Simulation summary

According to MACE-MPA-0 (machine-learned potential), AlAs3BIn (P3m1) (remark: without LO-TO splitting) has a top zone-centre optical mode of 446 cm⁻¹.
According to PET-OMAD-S (machine-learned potential), W2Mo5 (C2/m) (remark: without LO-TO splitting) has a top zone-centre optical mode of 243 cm⁻¹.
At the PET-OMat-S (machine-learned potential) level, CrMnTe2 (P4/mmm) (remark: without LO-TO splitting) shows a top zone-centre optical mode of 163 cm⁻¹.
According to SevenNet-0+D3(BJ) (machine-learned potential), Sb4SSe3Te2 (Cm) (remark: without LO-TO splitting) has a top zone-centre optical mode of 218 cm⁻¹.
According to PET-MAD-S 1.6+D3(BJ) (machine-learned potential), BiI6Sb (P312) (remark: without LO-TO splitting) has a top zone-centre optical mode of 154 cm⁻¹.
At the PBE level, N2TaV (P-6m2) (remark: without LO-TO splitting) shows a top zone-centre optical mode of 628 cm⁻¹.
According to optB88-vdW, FHfN (Pmn21) (remark: doubtful; without LO-TO splitting) has a top zone-centre optical mode of 861 cm⁻¹.
At the SevenNet-l3i5 (machine-learned potential) level, HfN3TiZr (Imm2) (remark: without LO-TO splitting) shows a top zone-centre optical mode of 515 cm⁻¹.
According to PBEsol, N3Nb2Ti (Cmcm) (remark: without LO-TO splitting) has a top zone-centre optical mode of 693 cm⁻¹.
At the EAM (force field) level, Ni3Al4 (C2/m) (remark: without LO-TO splitting) shows a top zone-centre optical mode of 374 cm⁻¹.
According to MACE-MPA-0 (machine-learned potential), AuInNiSn (P3m1) (remark: without LO-TO splitting) has a top zone-centre optical mode of 196 cm⁻¹.
At the CHGNet 0.3.0 (machine-learned potential) level, CuNiO4 (Imma) (remark: without LO-TO splitting) shows a top zone-centre optical mode of 558 cm⁻¹.
At the PET-MAD-S 1.6 (machine-learned potential) level, TiNbSi4 (Amm2) (remark: without LO-TO splitting) shows a top zone-centre optical mode of 459 cm⁻¹.
At the PBEsol level, AlB2GaN4 (Cm) (remark: without LO-TO splitting) shows a top zone-centre optical mode of 1016 cm⁻¹.
According to SevenNet-0 (machine-learned potential), MnFePdNi (P4mm) (remark: without LO-TO splitting) has a top zone-centre optical mode of 303 cm⁻¹.
At the MACE-MPA-0+D3(BJ) (machine-learned potential) level, GeNNaO (Pca21) (remark: without LO-TO splitting) shows a top zone-centre optical mode of 761 cm⁻¹.